* amorphous SiO2 with 4.1 OH per nm², Si atom (in C2H7O3Si; bonded to 3 O, and to O of the surface) of the adsorbed product of the step O-Si(OMe)3* + H2O → O-Si(OH)(OMe)2* + MeOH (earlier: Si(OMe)4 binds at O-H and loses OMe as MeOH), coverage 0.69 per nm²: HSE06 ΔSCF on r2SCAN+rVV10 geometries (remark: not checked against measurements; one small patch, and a learned potential made the glass; the surface is metastable, as it has a lower form; the product may have lower forms) core-level Si 2p3/2 binding-energy shift (relative to Si bonded to 4 O in gaseous Si(OMe)4) 0.45 eV